Task: estimate the GGA-PBEsol result for the band of the antisymmetric N-H stretch of weakly hydrogen-bonded NH2 bonded to Si (2 modes per cell) at the reacting site after the step N-H* + HfBr4 → N-HfBr3* + HBr on NH2/NH-terminated β-Si3N4(0001) (6.0 NH2 nm⁻², 6.0 NH nm⁻²) (1.5 nm² cell) (remark: not checked against measurements; the product may have lower forms; rough, from few k-points).
Answer: infrared intensity (per cell, summed over both in-plane directions) 150 km/mol

Q: What does HSE give for a vacant Ga site paired with Al replacing Zn (VGa–AlZn) in IGZO (P2/m) (with its cations ordered, net spin 1 μB at charge -1 and 0 μB at charge -2) (remark: one charge is never the lowest (negative U); the same atoms are lower as another defect)?
A: The transition level above valence band (-1/-2) is 1.41 eV and the transition level below conduction band (-1/-2) is 1.61 eV.

Q: What does HSE06 (relaxed in HSE06) give for Cl-doped amorphous In-Zn-O (one Cl_O, In:Zn = 1:1) (at an O site originally bonded to In at 2.10 Å, In at 2.14 Å, In at 2.17 Å, In at 2.18 Å) (remark: a learned potential made the glass; not checked against measurements; one site in one model)?
A: The Fermi level, counted upwards from the conduction band minimum, at which the ion takes two electrons and parts into a neutral O vacancy and a distant ion (charge +1) is 0.47 eV.

Q: What does r²SCAN-D4/SMD//B3LYP-D4 give for the aqueous oxidation of the Si-H bond of SiH(GeH3)2-H (a cluster model of SiGe) by H2SO5 (3 further explicit waters, etchant at 1 mol/L, its parts already together, one-step oxidation) (remark: this method missed its lab check; the change with temperature is unreliable; B3LYP-D4 and ωB97M-V disagree, so the saddle may be misplaced)?
A: The log10 of the Eyring rate per bond in s⁻¹ (80 °C, 1 mol/L of preassociated etchant) is 1.1 and the log10 of the Eyring rate per bond in s⁻¹ (130 °C, 1 mol/L of preassociated etchant) is 1.5.